LAK predicts that Ga5PAs2Sb2(11-20) [#160] (thickness t = 6.2 Å) (remark: doubtful: it includes the strain energy of another functional's geometry) has a surface energy σ of 0.59 J/m².
r²SCAN+rVV10 predicts that TiTaO4(010) [#65] (thickness t = 6.7 Å) (remark: doubtful: it includes the strain energy of another functional's geometry) has a surface energy σ of 0.79 J/m².
optB88-vdW gives AuCuSn2(10-10) [#164] (thickness t = 3.7 Å) (remark: doubtful: it includes the strain energy of another functional's geometry) a surface energy σ of 0.84 J/m².
PBE gives WN(10-10) [#186] (thickness t = 10.1 Å) a surface energy σ of 1.04 J/m².
PBEsol gives BaClBr(100) [#129] (thickness t = 7.4 Å) (remark: doubtful: it includes the strain energy of another functional's geometry) a surface energy σ of 0.31 J/m².
r2SCAN predicts that Ni3Sn2(100) [#62] (thickness t = 10.6 Å) (remark: doubtful: it includes the strain energy of another functional's geometry) has a surface energy σ of 1.47 J/m².
PET-MAD-S 1.6 (machine-learned potential) predicts that ordered Zr0.5Ti0.5O2(010) [#18] (thickness t = 5.1 Å) has a surface energy σ of 1.18 J/m².
PBEsol predicts that WSn2(0001) [#180] (thickness t = 12.5 Å) (remark: doubtful: it includes the strain energy of another functional's geometry) has a surface energy σ of 1.11 J/m².
PBEsol gives the (100) surface of SnSb [I-4m2] (6.0 Å film) a surface energy σ of 0.34 J/m².
LDA gives Ni3Fe(100) [#139] (thickness t = 5.3 Å) a surface energy σ of 3.37 J/m².
optB88-vdW gives Ni2AlAs(010) [#26] (thickness t = 5.7 Å) (remark: doubtful: it includes the strain energy of another functional's geometry) a surface energy σ of 0.99 J/m².
PBE gives the (10-10) surface of CsCdBr3 [P63/mmc] (6.6 Å film) a surface energy σ of 0.08 J/m².